DFT results

monoclinic HfO2 (P21/c), Mg on Hf's site next to a vacancy of O, on the O site with 3 Hf neighbours at a mean 2.08 Å, net spin 0 μB at charge 0 and 1 μB at charge -1, in a metastable form at charge 0
functional: DD-r²SCAN
remark: such values missed their lab check
vertical PL energy, conduction band electron captured by the defect at q = 0: 0.55 eV
vertical optical ionization energy, electron to the conduction band, initial charge state -1: 3.02 eV

monoclinic ZrO2 (P21/c), Tc on Zr's site, net spin 2 μB at charge -1 and 1 μB at charge -2
functional: DD-r²SCAN
remark: the spin is unsure; the host also self-traps holes; such values missed their lab check
vertical emission energy for recombination of a valence band hole with the defect in charge state -2: 4.33 eV
E_abs for hole photoemission to the valence band from q = -1 (vertical): 5.99 eV

ZB gallium(III) arsenide, point defect Rh_Ga, μ_tot(q = 0) = 2 μB, μ_tot(q = -1) = 3 μB
functional: DFT-r2SCAN
remark: the spin is unsure; such energies were too low in their lab check
vertical PL energy, conduction band electron captured by the defect at q = 0: 0.26 eV
vertical optical ionization energy, electron to the conduction band, initial charge state -1: 0.49 eV
vertical emission energy for recombination of a valence band hole with the defect in charge state -1: 0.46 eV
E_abs for hole photoemission to the valence band from q = 0 (vertical): 0.69 eV

ordered Hf₀.₅Zr₀.₅O₂ (Pc, No. 7), nearest-neighbor V_O–Y_Zr pair, at an O site coordinated by 1 Hf and 2 Zr (mean distance 2.11 Å), magnetic moment 1 μB in charge state -2 and 0 μB in charge state -3
functional: HISS
remark: one charge is never the lowest (negative U); the pair isn't bound at some charges; the host also self-traps holes; such values missed their lab check
vertical emission energy for recombination of a valence band hole with the defect in charge state -3: 5.03 eV